DFT results

[PET-OMAD-S (machine-learned potential)] Cu3Al5 (Fmm2, #42): energy of formation = -0.1 eV/atom
[r2SCAN+SOC] Ga2Al2AsSb3 (R3m, #160): energy of formation = -0.3 eV/atom
[r2SCAN] Y2Si3Al3 (Pmmm): energy of formation = -0.3 eV/atom
[PBEsol] Hf6NiSb2 (P-62m, #189): energy of formation = -0.5 eV/atom
[SevenNet-l3i5 (machine-learned potential)] V4GaGe (P4/mmm, #123): energy of formation = -0.2 eV/atom
[HSE06] Ba2BiI (R-3m) (remark: doubtful: it includes the strain energy of another functional's geometry): energy of formation = -1.6 eV/atom
[HSE06] AlBAsSb (Pmm2, #25) (remark: doubtful: it includes the strain energy of another functional's geometry): energy of formation = 0.1 eV/atom
[LDA] CsRb2I3 (P-3m1): energy of formation = -2.0 eV/atom
[RPA@r2SCAN] CaPdO3 (P6322, #182): energy of formation = -1.6 eV/atom
[MACE-MPA-0 (machine-learned potential)] Nb3Ru (Fm-3m): energy of formation = -0.2 eV/atom
[RPA@r2SCAN] B2NP (Pmn21, #31): energy of formation = -0.4 eV/atom
[LDA] Cu2ZnSiS3Te (Cm, #8): energy of formation = -0.5 eV/atom
[r2SCAN+SOC] KTlH2I4 (I422, #97): energy of formation = -0.7 eV/atom
[PBEsol] AgCoSeS (Cm, #8): energy of formation = -0.3 eV/atom
[r2SCAN+rVV10] SrAl2S2Se2 (Cccm, #66) (remark: doubtful: it includes the strain energy of another functional's geometry): energy of formation = -1.6 eV/atom
[r2SCAN+SOC] BaMgGeSe4 (P4/nbm, #125) (remark: doubtful: it includes the strain energy of another functional's geometry): energy of formation = -1.3 eV/atom
[HSE06] TiVGe (I4/mmm) (remark: doubtful: it includes the strain energy of another functional's geometry): energy of formation = -0.7 eV/atom
[LDA] SrAg2GeP (I4mm, #107): energy of formation = -0.5 eV/atom
[LDA] Co4Zn (I4/m, #87) (remark: doubtful: it includes the strain energy of another functional's geometry): energy of formation = 0.1 eV/atom
[SCAN+rVV10] AlY2LuO6 (P3m1) (remark: doubtful: it includes the strain energy of another functional's geometry): energy of formation = -3.6 eV/atom
[PET-OMat-S (machine-learned potential)] BaSr2CaTe4 (Cmmm, #65): energy of formation = -1.7 eV/atom
[HSE06] Au2Ag8InSn (Cm): energy of formation = 0.0 eV/atom
[r2SCAN+SOC] LiAgIn2Se3Te (P1, #1) (remark: doubtful: it includes the strain energy of another functional's geometry): energy of formation = -0.7 eV/atom
[HSE06] MgAg2SnS4 (I-4, #82): energy of formation = -0.7 eV/atom
[TM] LaTlOSe2 (Aem2, #39): energy of formation = -1.7 eV/atom
[r2SCAN] Sc4BSe3 (Cmmm): energy of formation = -1.6 eV/atom
[r2SCAN] CsHSe (P21/m, #11): energy of formation = -0.8 eV/atom; vs observed: CsHSe (Pm-3m): formation enthalpy = -36.7 kcal/mol (298 K)
[SCAN] Hf4NiGe (I422, #97): energy of formation = -0.5 eV/atom
[MACE-MPA-0 (machine-learned potential)] Nb2Se5 (C2/c, #15): energy of formation = -0.5 eV/atom
[r2SCAN] KSbTe2 (R-3m, #166): energy of formation = -0.6 eV/atom
[rev-vdW-DF2] V2Pd (Fmmm, #69): energy of formation = -0.2 eV/atom
[r2SCAN+rVV10] Na3NbS2Se2 (Fmm2, #42): energy of formation = -1.2 eV/atom